First-principles data

When SnCa2Ge [P21/m, no. 11] is calculated with r2SCAN, the shortest Sn–Ge bond length is 2.76 Å and the shortest Ca–Ge bond length is 3.14 Å.
When C18H48GeSi4 [R3] is calculated with HSE06, the calculated Eg^dir is 5.93 eV and the calculated Eg^SOC is 5.81 eV.